Calculated properties

* polar o-phase of ZrO$_2$ (Pca2₁), (001) film, ε$_{biax}$ = 0%, homogeneous ferroelectric switching, oxygen-crossing path, Pbcm intermediate structure: r²SCAN+rVV10 (remark: not checked against measurements) ferroelectric switching energy barrier 131.6 meV per formula unit, c-axis spontaneous polarization, half the polarization change on switching 66.4 μC/cm2
* HfO2 (Pca21), Mn migration by the interstitial mechanism, path: the lowest for long-range travel along one line, charge 0: DFT (r2SCAN) (remark: a change of spin could lower the barrier; a rival form or path lies close; the supercell may bias an open shell's anisotropy; not checked against measurements) energy barrier to migration with the cell volume changed hydrostatically by -1.5% 2.303 eV, energy barrier to migration with the cell volume changed hydrostatically by +1.5% 2.096 eV, migration barrier E$_m$ (ε$_{biaxial}$ = +2%, (001) plane) 1.871 eV, migration energy at -1% strain under uniaxial stress along [100] 2.249 eV, migration energy at +1% strain under uniaxial stress along [100] 2.152 eV
* aqueous [Zn(C$_4$H$_4$O$_5$)(H$_2$O)$_5$] complex, octahedral, singlet, ligand bound by 1 carboxyl O, protonated at alcohol O; ligand, in any protonation state: L-malate: B3LYP-D4/C-PCM with no outer waters zinc–carboxyl oxygen bond length 2.059 angstrom, length of the shortest Zn–OH₂ bond 2.120 angstrom, longest Zn–O(H2O) bond 2.155 angstrom
* gas-phase fragmentation [B(OH$_2$)]⁺ → B⁺ + H$_2$O: ωB97M-V//ωB97X-D3(BJ) (remark: not checked against measurements) reaction energy for dissociation at 0 K 2.37 eV
* amorphous In-Ga-Zn oxide (In:Ga:Zn = 1:1:2), In atom (neighbours O at 2.02, 2.05, 2.12 and 2.15 Å; nearest metal Zn at 3.14 Å; 3.97 Å from the defect) at an O vacancy holding one H (charge 0; as H on metal; the missing O was bonded to 2 Ga and 1 Zn; nearest metals Ga at 1.9 Å, Zn at 2.5 Å, Ga at 2.7 Å, Zn at 3.1 Å and Zn at 3.2 Å): HSE06 on r²SCAN geometries (remark: not checked against measurements; a learned potential made the glass; this method's Ga and In couplings were 30 to 70% too small in two measured radicals; the isotropic part lacks core polarization; this form is never the stable one in HSE06) isotropic ¹¹⁵In HFCC 48.3 MHz, principal ¹¹⁵In hyperfine coupling constant of least magnitude 46.5 MHz, ¹¹⁵In hyperfine interaction along the principal axis of second-strongest coupling 47.0 MHz, A$_{max}$(¹¹⁵In) (hyperfine principal value of largest magnitude) 51.3 MHz
* the reaction Ru(Me-amd)2* → Ru(CH3NC(CH3)NCH2)(Me-amd)* + H* on Al-terminated RuAl(100), Me-amd: N,N'-dimethylacetamidinate: harmonic transition-state theory on RPBE//rev-vdW-DF2 (remark: the barrier may be too low, as DFT didn't follow the whole path) log10(k$_1$/s⁻¹), forward step, T = 200 °C -3.5, log10(k$_1$/s⁻¹), forward step, T = 300 °C -0.8, log10(k$_1$/s⁻¹), forward step, T = 400 °C 1.1, log₁₀(k_−1/s⁻¹), reverse step, per site with θ = 1 for each reacting adsorbate, T = 300 °C -2.5
* amorphous Si$_3$N$_4$ surface with 4.3 NH$_2$ nm⁻² and 4.3 NH nm⁻², reaction [C6H5S]* + HfCl4 → Cl* + [C6H5S]HfCl3 at a full inhibitor layer of benzenethiol (bound by PhSH + NH2* → C6H5S* + NH3; 3.4 per nm²), 1.16 nm² supercell, gas pressure 10 Pa: transition-state theory on optB88-vdW//r²SCAN+rVV10 (remark: not checked against measurements; its edge-sharing tetrahedra may be unusually reactive; one patch of a glass that a learned potential made; the slab has a lower form; with estimated vibrations) log10 of the net rate per site in s⁻¹ at 150 °C, ignoring competing reactions -19.8, log10 of the net rate per site in s⁻¹ at 250 °C, ignoring competing reactions -16.4, log10 of the net rate per site in s⁻¹ at 350 °C, ignoring competing reactions -14.0
* α-molybdenum disilicide (I4/mmm), Al substituting for Mo ($\mathrm{Al_{Mo}}$): RPBE (remark: not checked against measurements) minimum principal component of the elastic dipole tensor (positive = expansive) 1.2 eV, intermediate eigenvalue of the elastic dipole tensor (positive for lattice expansion) 6.2 eV, elastic dipole tensor, max. principal value (> 0 for expansion) 6.2 eV
* Al_ad on Al/Zr-terminated L1_2-Al$_3$Zr(111), without surface reconstruction: PBEsol + transition-state theory with r²SCAN vibrations (remark: the same calculation in r2SCAN missed its lab check on pure metals' adatoms) decimal logarithm of the defect diffusivity in cm²/s at 300 °C -4.5, decimal logarithm of the thickness-weighted surface mass diffusivity δD in cm³/s at 100 °C in the stoichiometric crystal -27.2, decimal logarithm of the thickness-weighted surface mass diffusivity δD in cm³/s at 300 °C in the stoichiometric crystal -21.0, decimal logarithm of the thickness-weighted surface mass diffusivity δD in cm³/s at 400 °C in the stoichiometric crystal -19.3
* gaseous FeOF, name: fluorooxoiron: ωB97X-D3(BJ) (remark: a ground state's spin is unsure) ω_1 (harmonic, 3 modes in ascending order) 38 1/cm, ω_2 (harmonic, 3 modes in ascending order) 634 1/cm, ω_3 (harmonic, 3 modes in ascending order) 944 1/cm
* non-crystalline Al$_3$O$_3$N, reaction Al-N + H2O → Al-OH + H-N of one molecule with one Al-N bond, at one 1.88 Å bond picked for a low product, with the attacked Al bonded to 4 O and 1 N, and the leaving N to 4 Al at angles of 89°, 109° and 110° to the bond: r²SCAN+rVV10 (remark: this method missed its lab check on reaction energies; a learned potential made the glass; other bonds change too; the search is unsure in glasses with a metal; the molecule splits at another bond first; the attacked bond doesn't fully break) reaction energy relative to the gas-phase molecule and the pristine glass (negative = exothermic) -1.28 eV
* wurtzite BeO (P63mc), F on O's site next to interstitial H, in its lowest form at each charge: DFT (r2SCAN) (remark: not checked against measurements) ε(0/2−) − E$_v$ 7.78 eV, pressure coefficient of ε(0/-2) − E$_V$ 23 meV/GPa, pressure derivative of the (0/-2) level depth below the conduction-band minimum 26 meV/GPa
* clean Ru(0001) surface, band of the C-C stretch of CH bonded to two C and Ru (mixed with the bend of CH bonded to two C and Ru; the 3rd highest in wavenumber of 4 such; one mode per cell) at the reacting site after the step aniline → NHPh* + H* (aniline dissociates at a bond to H), simulation cell of 1.0 nm²: rev-vdW-DF2 (remark: the product may have lower forms) average length of the stretching bonds 1.441 angstrom
* CH$_3$CH* → CH$_2$CH* + H* on Rh(111): RPBE//rev-vdW-DF2 E$_{TS}$ − E$_{IS}$, with the adsorbed reactant as initial state 0.67 eV
* amorphous HfO$_2$ with one added Ru atom, charge state q = +1, electron chemical potential at midgap, average over the cells' most stable sites: DFT (r2SCAN) (remark: not checked against measurements; a learned potential made the glass) E$_{sol}$ vs. bulk Ru 2.82 eV, incorporation energy relative to an isolated Ru atom -3.45 eV
* bare Mo(110), C atom (bonded to 3 H and C) of intact adsorbed MeCHO, coverage 0.89 per nm²: r²SCAN ΔSCF on r²SCAN+rVV10 geometries carbon 1s electron binding energy below the Fermi level after calibration against a single experimental peak 284.69 eV